With r²SCAN+rVV10, we obtain for an Al atom (in AlCl2; bonded to 2 Cl, and to Co of the surface) of reacted AlMeCl2 (split into AlCl2 (on Co) and CH3 (on Si)) on bare CoSi2(111), ending in a Si-Co-Si trilayer (coverage 0.91 per nm²) (remark: other products may be lower) a minimum bond distance r_min(Al–Cl) of 2.11 Å, a maximum Al–Cl bond length of 2.13 Å, a d(Al–Co_surf) of 2.36 Å and a vertical distance above the highest heavy atom of the adsorbate-free surface of 1.8 Å.